According to r2SCAN+rVV10, Cs₂InIO₆ (Fm-3m, cubic) has a magnetic moment of 0.00 μB/atom.
At the r2SCAN level, Ti₂RuOs (Fm-3m, cubic) shows a magnetic moment of 0.00 μB/atom.
At the r2SCAN level, ThIrI (P4/nmm) shows a magnetic moment of 0.00 μB/atom.
According to r2SCAN+rVV10, tetradymite-type Bi₂TeSe₂ has a magnetic moment of 0.00 μB/atom.